Computed values

Within HSE06-D3(BJ)//r2SCAN+rVV10, the reaction N-H* + MoO2Cl2 → N-MoO2Cl* + HCl at a full inhibitor layer of pivalic acid (bound by tBuCOOH + NH2* → C5H9O2* + NH3; 3.4 per nm²), less one molecule per cell, on amorphous Si3N4 with 4.3×10¹⁴ cm⁻² NH2 and 4.3×10¹⁴ cm⁻² NH (1.16 nm² cell) (remark: not checked against measurements; its edge-sharing tetrahedra may be unusually reactive; one patch of a glass that a learned potential made; the slab has a lower form) is found to have a ΔE_TS (vs. separated reactants) of 0.26 eV, a surface reaction barrier starting from the adsorbed state of 1.42 eV, a ΔE_r for forming the adsorbed products from the non-interacting reactants of 0.01 eV and an overall energy change of reaction from isolated reactants to isolated products of -0.06 eV.

Within optB88-vdW//r2SCAN+rVV10, the reaction Mo(cht)(CO)3 → Mo(cht)(CO)2* + CO (Mo(cht)(CO)3 = tricarbonyl(cycloheptatriene)molybdenum) at a full inhibitor layer of acetic acid (bound by AcOH + OH* → C2H3O2* + H2O; 3.4 per nm²) on a-SiO2 (4.1 OH/nm²) (1.45 nm² cell) (remark: not checked against measurements; a spectator ligand has slipped on or left its metal; a structure isn't fully relaxed; from a constrained structure, not a true saddle; one patch of a glass that a learned potential made; the slab has a lower form) is found to have a ΔE_TS (vs. separated reactants) of 1.28 eV, a surface reaction barrier starting from the adsorbed state of 2.23 eV and a transition-state energy difference between the inhibited and uninhibited surfaces (inhibited − uninhibited, each at its best site) of 0.87 eV.

Within r2SCAN+rVV10, the reaction Ru(C6H6)(chd) → C12H13Ru* + H* (by C-H scission; Ru(C6H6)(chd) = (benzene)(1,3-cyclohexadiene)ruthenium) at a full inhibitor layer of (dimethylamino)trimethylsilane (bound by SiMe3(NMe2) → SiC5H14N* + ½ H2; 1.9 per nm²) on bare Ru(0001) (1.57 nm² cell) (remark: not checked against measurements; the inhibitors move aside, over an unknown barrier) is found to have a ΔE_TS (vs. separated reactants) of -0.45 eV, a surface reaction barrier starting from the adsorbed state of 0.18 eV, a transition-state energy difference between the inhibited and uninhibited surfaces (inhibited − uninhibited, each at its best site) of 2.67 eV and a ΔE_r for forming the adsorbed products from the non-interacting reactants of -1.12 eV.

The reaction HfCp(NMe2)3 → C11H22HfN3* + H* (by C-H scission; HfCp(NMe2)3 = (cyclopentadienyl)tris(dimethylamido)hafnium) at a full inhibitor layer of butyl(dimethylamino)dimethylsilane (bound by SiMe2(nBu)(NMe2) → SiC8H20N* + ½ H2; 2.0 per nm²) on clean W(110) (1.48 nm² cell) was studied in rev-vdW-DF2//r2SCAN+rVV10 (remark: not checked against measurements), where its ΔE_TS (vs. separated reactants) equals 0.86 eV, its surface reaction barrier starting from the adsorbed state equals 1.70 eV and its transition-state energy difference between the inhibited and uninhibited surfaces (inhibited − uninhibited, each at its best site) equals 3.53 eV.